DD-PBE0 on HSE06 geometries gives As on Ga's site next to O on As's site in zinc-blende GaAs (space group F-43m) (charge 0, spin 1/2, about C3v symmetry, nucleus: Ga with 4 As at 2.45 to 2.49 Å, 6.82 Å from the atom with the most spin, mean of 6 alike) (remark: this charge is never the stable one; the cell is far too small for this state; the isotropic part lacks core polarization) an isotropic ⁶⁹Ga hyperfine coupling a of 115 MHz and an axial ⁶⁹Ga hyperfine coupling b (A∥ = a + 2b) of 1.79 MHz. r2SCAN on HSE06 geometries predicts that a Ca-on-Ga substitution neighboring a Mn-on-Ga substitution in wurtzite gallium nitride (charge +1, spin 1, about Cs symmetry, nucleus: Ga with 4 N at 1.92 to 2.03 Å, 3.2 Å from the atom with the most spin, mean of 2 alike) (remark: the isotropic part lacks core polarization; in a test radical the isotropic part was over 25% off the all-electron value) has an isotropic ⁶⁹Ga hyperfine coupling a of 29.3 MHz and an axial ⁶⁹Ga hyperfine coupling b (A∥ = a + 2b) of 2.24 MHz.